Compound; Case; Theory; Remark; BE(Ir 4f7/2) relative to the Fermi edge with single-line experimental calibration [eV]; XPS chemical shift of Ir 4f7/2 from the substrate component [eV]
clean Ir(111) surface; "surface Ir atom (bonded to H and 9 Ir, and to N of the adsorbate; 0.1 Å above the adsorbate-free surface's top heavy atom) beside the adsorbed product of the step NMe2* → MeN=CH2* + H* (earlier: NMe2 is adsorbed alone), surface concentration Γ = 0.98 nm⁻²"; PBEsol ΔSCF on r2SCAN+rVV10 geometries; "its lab check passed, but had no case like this; the product may have lower forms"; 60.68; -0.13